Simulation summary

| Crystal | Case | Theory | Remark | Absolute height of the 1st of 2 peaks in the oxygen K-edge absorption spectrum [Mb] | O K-edge XANES peak height (absolute cross section, 2nd of 2 peaks) [Mb] |
|---|---|---|---|---|---|
| amorphous InGaZnO4 (a-InGaZnO4) | O atom (neighbours Ga at 1.91 Å (which has 4 O), Ga at 1.92 Å (4 O), Ga at 1.97 Å (5 O), Zn at 2.06 Å (6 O)), quenched structure 2, no defects, broadening of 1 eV, energy axis shifted so the ZnO peak matches experiment | r2SCAN with half a core hole | not checked against measurements; a learned potential made the glass | 1.12 | 1.08 |